{"compound": "ZnHgO2", "space_group": "R-3m, rhombohedral", "method": "r2SCAN", "first-step mass loss due to Zn release [%]": 21.9}